gas-phase reaction Zn(iPr-fmd)2 → Zn(iPr-fmd) + iPr-fmd, iPr-fmd: N,N'-diisopropylformamidinato | a collision-limit estimate on r²SCAN-D4//PBE0-D3(BJ) (remark: not checked against measurements) | log10 of an upper bound on the high-pressure rate constant in s⁻¹ (200 °C): -17.2 | log10 of an upper bound on the high-pressure rate constant in s⁻¹ (300 °C): -10.4 | log10 of an upper bound on the high-pressure rate constant in s⁻¹ (400 °C): -5.6
the gas-phase reaction ZrCl2 → ZrCl + Cl | a collision-limit estimate on CCSD(T)//PBE0-D3(BJ) (remark: not checked against measurements; a ground state's spin is unsure; spin-orbit coupling is treated only roughly) | log10 of an upper bound on the high-pressure rate constant in s⁻¹ (200 °C): -42.4 | log10 of an upper bound on the high-pressure rate constant in s⁻¹ (300 °C): -32.2 | log10 of an upper bound on the high-pressure rate constant in s⁻¹ (400 °C): -25.0
gas-phase reaction [Zn(NMe2)2]2 → 2 Zn(NMe2)2 | a collision-limit estimate on ωB97M(2)//PBE0-D3(BJ) (remark: not checked against measurements) | log10 of an upper bound on the high-pressure rate constant in s⁻¹ (200 °C): 1.7 | log10 of an upper bound on the high-pressure rate constant in s⁻¹ (300 °C): 4.7 | log10 of an upper bound on the high-pressure rate constant in s⁻¹ (400 °C): 6.8
gas-phase reaction Ni(C2H4)(CO)3 → Ni(CO)3 + C2H4 | a collision-limit estimate on ωB97M(2)//PBE0-D3(BJ) (remark: not checked against measurements) | log10 of an upper bound on the high-pressure rate constant in s⁻¹ (200 °C): 5.2 | log10 of an upper bound on the high-pressure rate constant in s⁻¹ (300 °C): 7.4 | log10 of an upper bound on the high-pressure rate constant in s⁻¹ (400 °C): 8.9
gas-phase reaction Ru(C6H6)(C4H6) → Ru(C6H6) + butadiene, C4H6: butadiene | a collision-limit estimate on ωB97M-V//PBE0-D3(BJ) (remark: not checked against measurements; unsure, as CCSD(T) disagrees) | log10 of an upper bound on the high-pressure rate constant in s⁻¹ (200 °C): -16.4 | log10 of an upper bound on the high-pressure rate constant in s⁻¹ (300 °C): -10.0 | log10 of an upper bound on the high-pressure rate constant in s⁻¹ (400 °C): -5.6
the gas-phase reaction ZrF3Cl → ZrF3 + Cl | a collision-limit estimate on ωB97M-V//PBE0-D3(BJ) (remark: not checked against measurements) | log10 of an upper bound on the high-pressure rate constant in s⁻¹ (200 °C): -38.0 | log10 of an upper bound on the high-pressure rate constant in s⁻¹ (300 °C): -28.5 | log10 of an upper bound on the high-pressure rate constant in s⁻¹ (400 °C): -21.8
gas-phase reaction PMe → P + Me | a collision-limit estimate on ωB97M-V//PBE0-D3(BJ) (remark: not checked against measurements) | log10 of an upper bound on the high-pressure rate constant in s⁻¹ (200 °C): -14.4 | log10 of an upper bound on the high-pressure rate constant in s⁻¹ (300 °C): -9.1 | log10 of an upper bound on the high-pressure rate constant in s⁻¹ (400 °C): -5.3
gas-phase reaction AuMe(CNMe) → AuMe + CNMe, CNMe: methyl isocyanide | a collision-limit estimate on ωB97M-V//PBE0-D3(BJ) (remark: not checked against measurements) | log10 of an upper bound on the high-pressure rate constant in s⁻¹ (200 °C): -1.1 | log10 of an upper bound on the high-pressure rate constant in s⁻¹ (300 °C): 2.2 | log10 of an upper bound on the high-pressure rate constant in s⁻¹ (400 °C): 4.4
gas-phase reaction [La(iPr)3]2 → 2 La(iPr)3 | a collision-limit estimate on PBE0-D3(BJ) (remark: not checked against measurements) | log10 of an upper bound on the high-pressure rate constant in s⁻¹ (200 °C): 3.4 | log10 of an upper bound on the high-pressure rate constant in s⁻¹ (300 °C): 6.3 | log10 of an upper bound on the high-pressure rate constant in s⁻¹ (400 °C): 8.3
gas-phase reaction Ti(NEtMe)4 → Ti(NEtMe)3 + NEtMe | a collision-limit estimate on r²SCAN-D4//PBE0-D3(BJ) (remark: not checked against measurements) | log10 of an upper bound on the high-pressure rate constant in s⁻¹ (200 °C): -14.9 | log10 of an upper bound on the high-pressure rate constant in s⁻¹ (300 °C): -8.7 | log10 of an upper bound on the high-pressure rate constant in s⁻¹ (400 °C): -4.4
the gas-phase reaction HfCp2Br2 → HfCp2Br + Br | a collision-limit estimate on ωB97M(2)//PBE0-D3(BJ) (remark: not checked against measurements) | log10 of an upper bound on the high-pressure rate constant in s⁻¹ (200 °C): -25.6 | log10 of an upper bound on the high-pressure rate constant in s⁻¹ (300 °C): -18.1 | log10 of an upper bound on the high-pressure rate constant in s⁻¹ (400 °C): -12.9
gas-phase reaction [In(OEt)3]2 → 2 In(OEt)3 | a collision-limit estimate on r²SCAN-D4//PBE0-D3(BJ) (remark: not checked against measurements) | log10 of an upper bound on the high-pressure rate constant in s⁻¹ (200 °C): -3.9 | log10 of an upper bound on the high-pressure rate constant in s⁻¹ (300 °C): 0.5 | log10 of an upper bound on the high-pressure rate constant in s⁻¹ (400 °C): 3.5
the gas-phase reaction TaF5(NCMe) → TaF5 + MeCN, NCMe: acetonitrile | a collision-limit estimate on ωB97M-V//PBE0-D3(BJ) (remark: not checked against measurements) | log10 of an upper bound on the high-pressure rate constant in s⁻¹ (200 °C): 7.5 | log10 of an upper bound on the high-pressure rate constant in s⁻¹ (300 °C): 9.3 | log10 of an upper bound on the high-pressure rate constant in s⁻¹ (400 °C): 10.5
gas-phase reaction Hf(nBu)(NMe2)3 → Hf(NMe2)3 + nBu | a collision-limit estimate on r²SCAN-D4//PBE0-D3(BJ) (remark: not checked against measurements) | log10 of an upper bound on the high-pressure rate constant in s⁻¹ (200 °C): -11.4 | log10 of an upper bound on the high-pressure rate constant in s⁻¹ (300 °C): -5.8 | log10 of an upper bound on the high-pressure rate constant in s⁻¹ (400 °C): -1.9
gas-phase reaction WCl5(NHMe) → WCl5 + NHMe | a collision-limit estimate on ωB97M-V//PBE0-D3(BJ) (remark: not checked against measurements; unsure, as CCSD(T) disagrees; spin-orbit coupling is treated only roughly) | log10 of an upper bound on the high-pressure rate constant in s⁻¹ (200 °C): -2.8 | log10 of an upper bound on the high-pressure rate constant in s⁻¹ (300 °C): 0.9 | log10 of an upper bound on the high-pressure rate constant in s⁻¹ (400 °C): 3.4
gas-phase reaction LaCl2(NMe2) → LaCl2 + NMe2 | a collision-limit estimate on r²SCAN-D4//PBE0-D3(BJ) (remark: not checked against measurements) | log10 of an upper bound on the high-pressure rate constant in s⁻¹ (200 °C): -19.3 | log10 of an upper bound on the high-pressure rate constant in s⁻¹ (300 °C): -12.6 | log10 of an upper bound on the high-pressure rate constant in s⁻¹ (400 °C): -7.9